Calculated properties

Ag (Fm-3m)
functional: WC
density of states within about 0.2 eV of the Fermi level: 0.262 states/eV per atom
mean Fermi velocity: 14.19 10⁵ m/s

tetragonal La2Ir3GeSi4 (P-4m2), under 1.5 GPa
functional: LDA
density of states within about 0.2 eV of the Fermi level: 0.564 states/eV per atom

ReWS4 (R3m)
functional: LDA
remark: doubtful: the average over energy may be far from the value at the Fermi level itself, and can even change the other way
density of states within about 0.2 eV of the Fermi level: 0.671 states/eV per atom

monoclinic ZrTi2VC4 (C2/m), (001) plane strained biaxially by -3.6%, remaining dimensions unchanged
functional: LDA
remark: doubtful: the average over energy may be far from the value at the Fermi level itself, and can even change the other way
density of states within about 0.2 eV of the Fermi level: 0.269 states/eV per atom

tetragonal FeIr2Rh (I-4m2)
functional: v2-sregTM
density of states within about 0.2 eV of the Fermi level: 0.876 states/eV per atom
mean Fermi velocity: 3.735 10⁵ m/s
spin polarisation near the Fermi level: 11.02 %
largest spin moment on one atom: 2.827 μB

orthorhombic Nb2VNi (Ama2), [010] axis strained uniaxially by -1.6%
functional: PBEsol
density of states within about 0.2 eV of the Fermi level: 1.330 states/eV per atom
energy relative to the unstrained cell: 2.408 meV/atom
uniaxial stress, positive in tension: -3.361 GPa

tetragonal TaCo (P4/nmm)
functional: HSE06
density of states within about 0.2 eV of the Fermi level: 0.420 states/eV per atom
spin polarisation near the Fermi level: -32.25 %
largest spin moment on one atom: 1.831 μB

hexagonal Pt5Cu (P-62m), shear strain of +5.4% between the [0001] and [1-100] directions
functional: rev-vdW-DF2
density of states within about 0.2 eV of the Fermi level: 1.622 states/eV per atom

trigonal AsAlNSb (P3m1), at the lattice parameters of InAlNSb
functional: LDA
density of states within about 0.2 eV of the Fermi level: 0.335 states/eV per atom

tetragonal HgSnBi2 (I-42d)
functional: r2SCAN
density of states within about 0.2 eV of the Fermi level: 0.145 states/eV per atom

ZrV2C2 (Immm)
functional: r2SCAN+rVV10
density of states within about 0.2 eV of the Fermi level: 0.366 states/eV per atom

tetragonal Ni5GaSe2 (I4/mmm)
functional: vdW-DF-cx
density of states within about 0.2 eV of the Fermi level: 0.543 states/eV per atom

cubic GdAu2Li (Fm-3m)
functional: r2SCAN
density of states within about 0.2 eV of the Fermi level: 0.576 states/eV per atom
mean Fermi velocity: 6.464 10⁵ m/s
spin polarisation near the Fermi level: 5.34 %
elastic constant C11: 90.04 GPa
elastic constant C12: 66.70 GPa
elastic constant C44: -12.70 GPa

tetragonal Hg2PoTe (P4/mmm), [110] axis strained uniaxially by +3%
functional: AM05+SOC
density of states within about 0.2 eV of the Fermi level: 0.594 states/eV per atom
mean Fermi velocity: 6.785 10⁵ m/s

PtCu (C2), -3.6% biaxial strain in the (100) plane, other dimensions held
functional: PBEsol
remark: doubtful: the k-mesh, or the interpolation on it, may be too coarse
density of states within about 0.2 eV of the Fermi level: 0.631 states/eV per atom

tetragonal PdNi2Zn (P4/mmm)
functional: AM05
density of states within about 0.2 eV of the Fermi level: 1.071 states/eV per atom
mean Fermi velocity: 2.688 10⁵ m/s
spin polarisation near the Fermi level: -44.35 %
largest spin moment on one atom: 0.497 μB